compound; method; remark; result
P63/mmc Mg(10-10) on Pnma SrCaSn(101), fit 2; r²SCAN+rVV10; this method failed a lab check: work of separation; work per unit area to separate the interface into two free surfaces 1.14 J m⁻²
Fm-3m CeO2(111) on F-43m GaAs(111)A, fit 3; r²SCAN+rVV10; -; "work per unit area to separate the interface into two free surfaces 1.54 J m⁻²; shortest interatomic distance across the interface 1.90 Å; interface dipole potential -0.293 eV"
Ir(110) deposited on CaNb2O6(100); r²SCAN+rVV10; this method failed a lab check: work of separation; work per unit area to separate the interface into two free surfaces 0.847 J m⁻²
NbC(001)–Cu3Au(111) interface; r²SCAN+rVV10; -; "reversible work per unit area to separate the interface into two free surfaces 2.11 J m⁻²; metal–substrate work of adhesion W_a (not exceeding 2σ_metal) 2.11 J m⁻²; wetting angle 72.9 degrees; vertical distance across the interface 2.29 Å"
XeF4(10-2) deposited on LaScO3(100); r²SCAN+rVV10; -; "work per unit area to separate the interface into two free surfaces 1.77 J m⁻²; shortest interatomic distance across the interface 1.97 Å; interface dipole potential 1.76 eV"
PrCd(110) deposited on Ag2SiO3(001); r²SCAN+rVV10; this method failed a lab check: work of separation; work per unit area to separate the interface into two free surfaces 3.11 J m⁻²
Zn2V2O7(111) deposited on TiO2(100) [P42/mnm]; r²SCAN+rVV10; -; "work per unit area to separate the interface into two free surfaces 1.21 J m⁻²; shortest interatomic distance across the interface 1.95 Å; interface dipole potential -0.563 eV"
Sn(100) deposited on TbZn(110), coincidence cell 2; r²SCAN+rVV10; -; "work per unit area to separate the interface into two free surfaces 2.05 J m⁻²; shortest interatomic distance across the interface 2.89 Å; work function of the film minus that of the substrate 0.331 eV"